HSE06-D3//r2SCAN+rVV10 run on H2 adsorbed on bare β-Ga2O3(010), coverage 0.73 per nm², intact (remark: the surface is metastable, as it has a lower form; at best metastable, as a reacted form is lower in r2SCAN+rVV10) finished: E_ads (negative for stable adsorption) = -0.26 eV
rev-vdW-DF2 run on solid Ga(PMe3)H3, molecular solid, space group: P21/m, formula units per primitive cell: 2 (remark: this method missed its lab check on differences between like compounds; this functional's sublimation energies depend on the pseudopotentials) finished: static-lattice sublimation energy = 80.4 kJ/mol, ΔH_sub(298 K) = 74.9 kJ/mol, intermolecular cohesive energy (molecules fixed in their crystal conformation) = 89.5 kJ/mol, energy of the gas-phase optimised molecule relative to the isolated molecule in its crystal conformation = -9.0 kJ/mol
HSE06 on r2SCAN geometries run on amorphous InGaZnO4 of low density (5.53 g/cm³), O atom (bonded to 1 In, 1 Ga and 1 Zn; 3.14 Å from the defect) at an O vacancy holding one H (charge +1; as H on metal; the missing O was bonded to 2 In, 1 Ga and 1 Zn; nearest metals Ga at 1.7 Å, Zn at 2.0 Å, In at 2.6 Å, In at 2.9 Å and Ga at 3.2 Å) (remark: such values missed their lab check; a learned potential made the glass) finished: C_Q (e²qQ/h) of ¹⁷O = 6.04 MHz
DFT-LDA run on wurtzite AlN with Y on 8.33% of the cation sites, with the dopants confined to every second basal plane, stress-free, Al44Y4N48 cell, single domain (remark: not checked against measurements) finished: elastic modulus C11 = 350 GPa, elastic modulus C12 = 145 GPa, elastic modulus C13 = 119 GPa, elastic modulus C33 = 327 GPa, elastic modulus C44 = 102 GPa
ωB97X-D3(BJ) run on TS(Ru(CH₂CHCHCH₂)(CO)₂ + NH₃ → RuH(CH₂CHCHCH₂)(NH₂)(CO)₂, gas-phase oxidative addition), S = 0 pathway finished: d(N–H) of the breaking bond = 1.65 Å, Mayer bond index of the breaking N···H bond = 0.31, Ru···N separation in the nascent bond = 2.16 Å, Mayer bond order of the incipient Ru···N bond = 0.65, Ru···H separation in the nascent bond = 1.59 Å, Mayer bond order of the incipient Ru···H bond = 0.60
r2SCAN molecular dynamics run on (2×1)-reconstructed silicon (100) surface with one chlorine atom bonded to each dimer atom, one impact of a neutral 15 eV Ar atom, incident along the normal, aimed at a point 0.1 Å from the middle of the widest gap between the top atoms, on a line that passes 1.90 Å from Si 1.2 Å below the top and 0.15 Å from Si 2.5 Å below the top, slab at 0 K (remark: not checked against measurements; the total energy wasn't well conserved; one trajectory, not a mean) finished: reflected Ar kinetic energy = 1.31 eV, retained energy fraction of reflected Ar = 8.7 %
ωB97X-D3(BJ) run on an intermediate of the gas-phase oxygen transfer Co(CO)3 + N2O → CoO(CO)3 + N2, doublet, with both the old and the new bonds (remark: spin-contaminated) finished: interatomic distance R(N-O) for the bond cleaved during the reaction = 1.37 Å, bond order (Mayer) of the N–O bond broken on going from reactants to products = 1.06, r_Co–O (bond formed during the reaction) = 1.97 Å, Co-O Mayer bond order (bond formed by the reaction) = 0.59
transition-state theory on ωB97M-V//r2SCAN+rVV10 run on bare wurtzite ZnO(10-10), ligand transfer O* + NbF5 → O-NbF4* + F*, which hands F to a top Zn atom (originally bonded to 3 O), 1.34 nm² cell (remark: not checked against measurements; a higher saddle may lie on the way) finished: log10 of the unimolecular rate constant in s⁻¹ at 150 °C, adsorbed state to transition state = 6.1, log10 of the unimolecular rate constant in s⁻¹ at 250 °C, adsorbed state to transition state = 7.5, log10 of the unimolecular rate constant in s⁻¹ at 350 °C, adsorbed state to transition state = 8.4